A C atom (in a molecule with no bond to the surface; bonded to 2 H, N and C; one of 4 alike) of intact adsorbed SiH2(NEt2)2 on amorphous SiO₂ with a surface OH density of 4.1 nm⁻² (adsorbate coverage of 0.69 per nm²) was studied in r2SCAN+rVV10 (remark: one small patch, and a learned potential made the glass; the surface is metastable, as it has a lower form), where its C-H bond distance equals 1.10 Å, its C-N bond distance equals 1.46 Å, its interatomic distance between bonded C atoms equals 1.52 Å and its z − z(top heavy atom of the adsorbate-free surface) equals 0.6 Å.